Computed values

According to r2SCAN, CaYCuSi₃ in Fmmm, orthorhombic has a nearest neighbours (Cu–Si) of 2.26 Å, a nearest neighbours (Y–Si) of 3.09 Å and a nearest neighbours (Ca–Si) of 3.11 Å.
At the r2SCAN level, PdAgZn6 in P-6m2 shows a nearest neighbours (Zn–Zn) of 2.70 Å, a nearest neighbours (Pd–Zn) of 2.71 Å and a nearest neighbours (Ag–Zn) of 2.73 Å.
According to r²SCAN+rVV10, HfCuBi in I4/mmm has a nearest neighbours (Cu–Cu) of 2.53 Å, a nearest neighbours (Hf–Cu) of 2.76 Å and a nearest neighbours (Bi–Bi) of 3.16 Å.
At the r²SCAN+rVV10 level, K3NpBr6 in P21/c shows a nearest neighbours (Np–Br) of 2.89 Å and a nearest neighbours (K–Br) of 3.18 Å.
At the r2SCAN level, La₂FeIn₈ in P4/mmm, tetragonal shows a nearest neighbours (Fe–In) of 2.79 Å, a nearest neighbours (In–In) of 2.93 Å and a nearest neighbours (La–In) of 3.34 Å.
At the r²SCAN+rVV10 level, C₁₈H₁₆N₂PtS₂ in Cc, monoclinic shows a nearest neighbours (H–C) of 1.08 Å, a nearest neighbours (N–C) of 1.32 Å, a nearest neighbours (C–C) of 1.36 Å, a nearest neighbours (C–S) of 1.72 Å and a nearest neighbours (Pt–C) of 1.99 Å.
According to r2SCAN, Ti₆NiP₂ in P-62m, hexagonal has a nearest neighbours (Ti–Ni) of 2.40 Å and a nearest neighbours (Ti–P) of 2.57 Å.
At the r²SCAN+rVV10 level, ZnAl4S7 in Pmn21 shows a nearest neighbours (Al–S) of 2.18 Å and a nearest neighbours (Zn–S) of 2.23 Å.
At the r²SCAN+rVV10 level, ThAsTe in P4/nmm, tetragonal shows a nearest neighbours (Th–As) of 3.03 Å and a nearest neighbours (Th–Te) of 3.26 Å.
At the r2SCAN level, Ca₃Pt₇Si₄ in C2/m, monoclinic shows a nearest neighbours (Pt–Si) of 2.40 Å, a nearest neighbours (Ca–Pt) of 2.90 Å and a nearest neighbours (Ca–Si) of 2.96 Å.
At the r2SCAN level, Ni3Ru2Ir4 in C2/m shows a nearest neighbours (Ir–Ir) of 2.55 Å, a nearest neighbours (Ni–Ir) of 2.58 Å and a nearest neighbours (Ni–Ru) of 2.59 Å.
At the r²SCAN+rVV10 level, Rb3Sc3CrTe8 in R-3m shows a nearest neighbours (Cr–Te) of 2.81 Å, a nearest neighbours (Sc–Te) of 2.92 Å and a nearest neighbours (Rb–Te) of 3.58 Å.